ZrRh$_{4}$Zn$_{2}$Al (P4/mmm, #123) | r²SCAN | plasma frequency: 4.03 eV | rms Fermi velocity: 5.99 ×10⁵ m/s | resistivity times mean free path: 20.3 ×10⁻¹⁶ Ω m² | lowest plasma frequency: 3.91 eV | highest plasma frequency: 4.27 eV | resistivity times mean free path along best axis: 18.8 ×10⁻¹⁶ Ω m²
Ga$_{2}$GeSe$_{6}$ (C2/c, #15) | r2SCAN+rVV10 | mean Bader charge (Ga): 1.05 e | mean Bader charge (Ge): 1.01 e | mean Bader charge (Se): -0.52 e